Simulation summary

Compound	Space group	Case	Theory	Result
InSc2CSn	P4/mmm	cell parameters taken from AgSc2CSn	DFT (PBEsol)	reflectivity at 589 nm 51.45 %; 589 nm refractive index 3.209; optical extinction coefficient at a wavelength of 589 nm 2.953; 193 nm refractive index 1.106; optical extinction coefficient at a wavelength of 193 nm 1.922
BaTiSe3	I4/mcm	-	PET-MAD-S 1.6 (machine-learned potential)	lowest q = 0 optical phonon frequency ν_opt (minus sign if imaginary) -126.8 cm-1
RbLiCuAs	P21/m	+2% equibiaxial strain in (001)	SevenNet-l3i5 (machine-learned potential)	E_strained − E_unstrained 2.421 meV/atom; mean in-plane stress σ_∥ (positive = tensile) 0.734 GPa
Y3Rh2ZnIn3	P-62m	-	DFT (PBEsol)	ΔH_f -0.67 eV/atom
Ag2TiCl6	R-3	-	RS-DDH	calculated bandgap 2.88 eV
LiIrSe2	P-3m1	pressure: 4 GPa	DFT-LDA	average volume per atom 16.3 Å³ per atom
Hf4WSe6Te4	P3m1	-	HSE06 hybrid DFT	calculated bandgap 0.00 eV
Pb4MgSeTe4	I4/mmm	-	SCAN+rVV10	effective mass of electrons 0.17 m₀
Ni2Se3	Cmcm	-	rev-vdW-DF2	median of the optical transition energies 1.482 eV
M-type LuTaO4	C2/c	+2% (100) biaxial strain, out-of-plane dimension fixed	WC	calculated bandgap 4.00 eV
antiferrodistortive SrTiO3	-	-1% equibiaxial strain in (001)	DFT (PBEsol)	E_strained − E_unstrained 2.655 meV/atom; mean in-plane stress σ_∥ (positive = tensile) -3.377 GPa
CsRb3Pd2H8	P-4	pressure: 2 GPa	DFT (PBEsol)	average volume per atom 18.9 Å³ per atom